DFT results

| compound | symmetry | case | functional | remark | result |
|---|---|---|---|---|---|
| Co2CuAl2 | I4/mmm | (110) surface plane, 8.0-Å-thick slab | r²SCAN | - | density of states within about 0.2 eV of the Fermi level 0.565 states/eV per atom; spin polarisation near the Fermi level -36.70 %; largest spin moment on one atom 1.603 μB |
| Co3PdNi2 | P4/mmm | - | DFT-LDA | - | density of states within about 0.2 eV of the Fermi level 1.289 states/eV per atom; spin polarisation near the Fermi level -75.46 %; largest spin moment on one atom 1.689 μB |
| dinickel boride (Ni2B) | Pnma | (001) surface plane, 6.2-Å-thick slab | HSE | - | density of states within about 0.2 eV of the Fermi level 0.298 states/eV per atom |
| V5RhPt4 | P4/mmm | (110) surface plane, 7.6-Å-thick slab | r²SCAN | - | density of states within about 0.2 eV of the Fermi level 1.229 states/eV per atom |
| W2Co3Ni3 | R32 | (10-10) surface plane, 5.8-Å-thick slab | GGA-PBEsol | - | density of states within about 0.2 eV of the Fermi level 1.174 states/eV per atom; spin polarisation near the Fermi level -17.54 %; largest spin moment on one atom 1.282 μB |
| Ti3Sn | I4/mmm | (100) surface plane, 6.0-Å-thick slab | r2SCAN+D3(BJ) | - | density of states within about 0.2 eV of the Fermi level 1.213 states/eV per atom |
| Cu6Al | R-3m | (11-20) surface plane, 5.2-Å-thick slab | HSE | - | density of states within about 0.2 eV of the Fermi level 0.287 states/eV per atom |
| PdAuSb2 | P-3m1 | (10-10) surface plane, 11.1-Å-thick slab | r²SCAN | doubtful | density of states within about 0.2 eV of the Fermi level 0.441 states/eV per atom |
| Pd3In2As | Cmc21 | (100) surface plane, 11.6-Å-thick slab | BEEF-vdW | doubtful: the cells may differ in a second way, such as a distortion that only some of them made, so their differences needn't come from the stated change | density of states within about 0.2 eV of the Fermi level 0.551 states/eV per atom |
| SrAu6Ge | R-3m | - | GGA-PBEsol | - | density of states within about 0.2 eV of the Fermi level 0.329 states/eV per atom |
| Ba2Rh | P42/mnm | (001) surface, 11.4 Å film | r2SCAN+SOC | - | density of states within about 0.2 eV of the Fermi level 0.952 states/eV per atom |
| GaAlGe | - | (110) film, about 11 Å thick (on the ordered crystal's own axes), with In for the outermost Al | WC | - | density of states within about 0.2 eV of the Fermi level 0.422 states/eV per atom |